Calculated properties

wurtzite-phase Zn0.67Mg0.33O (0001) layer between two grounded Re (0001) contacts, 8 cation layers thick, ordered alloy with zigzag minority-cation chains, hcp Re strained to match the film, single domain / r2SCAN+rVV10 (remark: this method missed its lab check; an interface reacted; a band edge is near the Fermi level in r2SCAN+rVV10, so carriers may spill into the film; includes any change in the interface's bonding) / n-type SBH difference between polarization states (away from minus toward the electrode): -0.89 eV / effective screening length of the metal–ferroelectric interface: -0.046 Å
CH3C(CH)CH2 adsorbed on Al/Cu-terminated η2-CuAl(001) (axes b < c < a) / optB88-vdW//rev-vdW-DF2 (remark: the same calculation in rev-vdW-DF2 missed its lab check) / formation energy ΔE_f with respect to gaseous CH4 and H2: 2.81 eV